| formula | symmetry | case | method | remark | result |
|---|---|---|---|---|---|
| the aqueous cleavage of the Si-Si bond of SiF2-Si on an edge of a ten-atom cage cut from silicon and capped with H, as on a (100) face (a cluster model of silicon) by water (helped by H3PO4) | - | 3 further explicit waters, etchant at 1 mol/L, associative path | r2SCAN-D4/SMD//B3LYP-D4 | this method missed its lab check | free energy of the pre-reaction complex with respect to the isolated reactants at 25 °C 30.8 kJ mol⁻¹; ΔG‡(TS1) relative to separated reactants (Si–O formation + 2 H transfers, 25 °C) 55.1 kJ mol⁻¹; free energy ΔG of the reaction intermediate referenced to infinitely separated reactants (adduct, 25 °C) 32.5 kJ mol⁻¹; ΔG‡ of TS2 for Si–Si scission with 2 H transfers at 25 °C, measured from the separated reactants 78.8 kJ mol⁻¹; Gibbs free energy of the product complex relative to the separated reactants at 25 °C -67.0 kJ mol⁻¹ |
| aqueous conversion of [Pb(C2H3O2)2(H2O)] (roughly square pyramidal, singlet, ligand bound by 4 carboxyl O) to [Pb(C2H3O2)2(H2O)2] (pentagonal pyramidal, singlet, ligand bound by 4 carboxyl O) | - | balanced by liquid water; ligand, in any protonation state: acetate | LC-ωPBE-D3(BJ)/SMD//B3LYP-D4 with no outer waters | not checked against measurements | standard Gibbs free energy change at 25 °C 15.5 kJ mol⁻¹ |
| amorphous In-Ga-Zn oxide (In:Ga:Zn = 3:2:1) | - | Ga atom (bonded to 4 O at 1.79 to 1.91 Å), defect-free, quenched sample 7 | HSE06 on r2SCAN geometries | such values missed their lab check; a learned potential made the glass; the sign means little, as η is near 1 | ⁷¹Ga quadrupole coupling constant (C_Q) -23.7 MHz |
| InGaZnO4 in the amorphous state | - | reaction In-O + H2 → In-H + H-O of one molecule with one In-O bond, 2.09 Å reactive In–O bond, one picked for a low TS, attacked In: 5 O neighbours, leaving-group O: 1 Zn and 2 In neighbours at 93° and 132° to the bond, product state | r2SCAN+rVV10 | a learned potential made the glass; other bonds change too; reducing the cations instead may be far more favourable | attacked-In Bader charge 1.76 e; q_Bader(leaving O) -1.28 e; Bader charge of the molecule-derived attacking H -0.36 e; atoms-in-molecules (AIM) net charge of the transferred hydrogen 0.59 e |
| atomic F adsorbed as a layer on the Ni- and Si-terminated (010) face of NiSi | - | b shortest, c longest axis, F at 5.2 atoms/nm² | BEEF-vdW on rescaled rev-vdW-DF2 geometries | the same calculation in rev-vdW-DF2 missed its lab check on pure metals | average F adsorption energy referenced to gaseous HF less half a H2 molecule, negative if exothermic -1.59 eV |
| AlN | - | Ge substitutional on Al next to a Ca substitutional on Al, charge +1, spin 1/2, about C1 symmetry, nucleus: Al with 4 N at 1.86 to 1.90 Å, 1.9 Å from the atom with the most spin, the higher in isotropic coupling's size of 2 such | r2SCAN on HSE06 geometries | the isotropic part lacks core polarization | isotropic ²⁷Al HFCC -26.4 MHz; axial part b of the aluminum-27 hyperfine interaction (A∥ = A_iso + 2b) 0.55 MHz |
| Al | Fm-3m, no. 225 | interstitial sulfur atom at the 1/2⟨110⟩ edge dislocation, Burgers vector b = 1/2⟨110⟩, ξ = ⟨112⟩, glide on (111), linear defect density of 1 per 9.8 Å | r2SCAN on PBEsol geometries | this method missed its lab check | E_b to the dislocation, positive if attractive 2.22 eV |
| uncovered (110) face of tantalum | - | Si atom (bonded to 3 C and Cl) of intact adsorbed SiMe3Cl, 0.81 nm⁻² coverage | r2SCAN ΔSCF on r2SCAN+rVV10 geometries | not checked against measurements; at best metastable, as a reacted form is lower | initial-state part of the Si 2p3/2 shift (relative to Si bonded to 3 C and Cl in gaseous SiMe3Cl, after adding the adsorbate-free surface's work function) 2.17 eV |
| interstitial H atom near the interface of a HfO2 layer on Ge(001) | - | 1.2 Å into the Ge from interface 2, the lower (001) face of Ge against HfO2, bonded to 1 O at charge +1, bonded to 1 O at charge -1, Fermi level at the VBM of Ge, against H2 molecules | r2SCAN | one site in one model; includes a wider rearrangement of the stack; the H stays a proton, with its electrons on the stack's own atoms; its depth differs with its charge; not checked against measurements | defect formation energy in charge state -1 0.81 eV |
| GaF3(01-12) at its fivefold site | - | ligand transfer F* + BCl3 → Cl* + BFCl2, which hands Cl to a top Ga atom (originally bonded to 5 F; already with 1 Cl in place of as many F), 2.01 nm² cell | HSE06-D3(BJ)//r2SCAN+rVV10 | not checked against measurements; other bonds change too | reaction energy before product desorption, relative to the separated reactants -1.03 eV |
| gaseous BCl(OH) | - | name: chloro(hydroxo)boron | binary-encounter-Bethe (BEB) theory on Hartree-Fock orbitals with an ωB97M-V threshold | this method missed its lab check | peak total electron-impact ionisation cross-section 6.55 Å² |
| single gas-phase pair of neutral Lu and Re atoms | - | lowest state identified, atoms colliding head-on, vs. initial relative kinetic energy | scalar-relativistic PBE0 | not checked against measurements; lacks spin-orbit coupling, which matters here | r_min at 1 eV 1.888 angstrom; r_min at 3 eV 1.791 angstrom; r_min at 10 eV 1.617 angstrom; r_min at 30 eV 1.418 angstrom; r_min at 100 eV 1.184 angstrom |
| MgAl2O4 in the amorphous state | - | one Ne atom, at one cell's bottleneck, in a ring of 2 Al, 2 Mg and 4 O atoms, centred 1.86 Å from the nearest atom of the undisturbed glass, closest contact Ne to Al 2.13 Å | r2SCAN+rVV10 | not checked against measurements; a learned potential made the glass | permeation barrier (highest point on the lowest-barrier path through the glass, relative to the free gas) 2.28 eV; diffusion activation energy E_D (maximum along the most favourable pathway through the glass, measured from the most stable site) 2.26 eV; ΔZPE (permeation barrier) 0.05 eV |
| amorphous phase of In-Ga-Zn-O with 1:2:1 cation stoichiometry | - | O atom (bonded to 1 In, 1 Ga and 1 Zn; 3.54 Å from the defect) at an O vacancy (charge +2; the missing O was bonded to 2 Ga and 1 Zn; nearest metals Zn at 2.1 Å, Ga at 2.3 Å, Ga at 2.9 Å, Ga at 3.0 Å and Zn at 3.7 Å) | LAK on r2SCAN geometries | such values missed their lab check; a learned potential made the glass | ¹⁷O quadrupole coupling C_Q (eQV_zz/h) 4.94 MHz |
| θ-Al2O3 | - | H at an interstitial site, charge +1, Cs symmetry, local vibrational mode: the 2nd highest of 2, a bend or wag of H across its bond to O | RPBE at r2SCAN's lattice | - | harmonic vibrational frequency 1059 cm-1 |
| single iridium adatom at an A-type step, with its square microfacet, on Os(0001) | - | - | transition-state theory on PBEsol with r2SCAN+rVV10's prefactor | the same calculation in r2SCAN+rVV10 missed its lab check on barriers | hopping rate per path for step descent at 25 °C 0.26 s⁻¹; hopping rate per path for step descent at 100 °C 100 s⁻¹; hopping rate per path for step descent at 250 °C 98000 s⁻¹; hopping rate per path for step descent at 400 °C 4.4e+06 s⁻¹ |